Calculated properties

crystal; space group; system; method; remark; result
Au3Pt; Pmmm, orthorhombic; Vac_Au[0] defect (next to 10 Au and 2 Pt), 32-atom cell, Pt-rich; r2SCAN; -; formation energy 0.82 eV
CoSeS; P213, cubic; P_S defect, 1 in 8; GAM; -; density of states within about 0.4 eV of the Fermi level 0.731 states/eV per atom
BiLi9Sb2 (001) surface; Immm, orthorhombic; 20.8 Å film; LDA; doubtful: it includes the strain energy of another functional's geometry; surface energy 0.64 J/m2
SrLaAgIn; F-43m; (110) surface, 5.5 Å film; HSE06; -; density of states within about 0.2 eV of the Fermi level 0.815 states/eV per atom
Al6NiRh2Co3; Immm, orthorhombic; -; HISS; -; calculated band gap 0.00 eV
Ti2Nb2CN3; P4/mmm; (110) surface, 10.8 Å film; r²SCAN+D3(BJ); -; surface energy 1.88 J/m2
pyrochlore Sc2Si2O7; Fd-3m, cubic; -; OFR2; -; median energy of the optical transitions 9.069 eV
CuNiCo2; I-4m2, tetragonal; Vac_Co[0] defect (site 1 of 2), 32-atom cell; PBEsol+DMFT; -; "largest lasting moment of a d shell in the paramagnet 1.349 μB; largest instantaneous moment of a d shell 1.762 μB"
BiPd6O8; Fm-3m, cubic; Vac_Pd[0] defect, 30-atom cell; r2SCAN; -; "mean outward shift of the defect site's first shell of neighbours 0.136 Å; largest shift of a host atom 0.149 Å"
TaZrN3; Pnma, orthorhombic; Ge_Ta defect, 1 in 8; r²SCAN+D3(BJ)-ATM; -; calculated gap between filled and empty levels 0.123 eV
BiLaBa; I4/mmm, tetragonal; -; r2SCAN; -; "lattice constant a 5.065 Å; lattice constant c 18.83 Å; density 6.672 g/cm³; mean distance to the nearest neighbour 3.555 Å; shortest distance between two atoms 3.489 Å"
HfGeO4; P4/nbm, tetragonal; Y_Hf defect, 1 in 8; r2SCAN; -; "lattice constant a 5.142 Å; lattice constant c 4.700 Å; mean distance from the doped site to its 8 nearest neighbours 2.325 Å; change in volume per atom 1.667 %"
Al2In4PAs5; P1; -; PET-OMAD-S+D3(BJ) (machine-learned potential); -; "longitudinal speed of sound in a polycrystal 4.478 km/s; transverse speed of sound in a polycrystal 2.350 km/s; elastic Debye temperature 267.5 K"
AuCsF6 (11-20) surface; R-3m, rhombohedral; 12.1 Å film; PBEsol; -; electron affinity 6.44 eV
Ta4C2SbAs; P-6m2, hexagonal; -; PBEsol; -; "elastic constant C33 357.9 GPa; elastic constant C44 131.2 GPa; Poisson's ratio (Hill average) 0.281; longitudinal speed of sound in a polycrystal 5.221 km/s; transverse speed of sound in a polycrystal 2.882 km/s; elastic Debye temperature 390.5 K"
La3Rh2C2N3; I4/mmm; -; r2SCAN; -; "lattice constant a 3.788 Å; lattice constant c 20.30 Å"
InCuLu; P-62m, hexagonal; -; HSE06; doubtful: it includes the strain energy of another functional's geometry; formation energy -0.46 eV/atom
Sn6GeSi5; P3m1, trigonal; Vac_Sn[0] defect (site 3 of 6), 36-atom cell, from the pure elements; rMS-RPBEl; doubtful: it includes the strain energy of another functional's geometry; formation energy 0.33 eV
Pt2Nb2S7Br; Cm, monoclinic; close pair; r²SCAN+D3(BJ); -; shortest distance between the two Br atoms 3.445 Å
SnMg2SiAs4 (100) surface; I-4, tetragonal; 12.0 Å film; r2SCAN; -; ionization potential 5.02 eV
Mo13W2; P-1, triclinic; Vac_W[0] defect, 30-atom cell, Mo-rich; HSE06; doubtful: it includes the strain energy of another functional's geometry; formation energy 3.86 eV
Ru2LaSb2; Cmme, orthorhombic; Mn_Ru defect (5-fold site), 1 in 12; vdW-DF-cx; -; "density of states within about 0.4 eV of the Fermi level 0.682 states/eV per atom; spin polarisation near the Fermi level -8.96 %; net spin moment of the cell 3.323 μB; largest spin moment on one atom 3.090 μB"
Fr2NiH4; I4/mmm; -; r2SCAN; doubtful; hole mass (harmonic mean over directions) 7.236 m_e
TlAuSb; Pna21, orthorhombic; Pb_Tl defect (site 2 of 2), 1 in 8; vdW-DF2; -; density of states within about 0.4 eV of the Fermi level 0.431 states/eV per atom